compound  symmetry  functional  mean distance from the Ca site to its first shell of neighbours [Å]
monoclinic CaK₄Se₂SnTe₂  #6  r2SCAN  2.708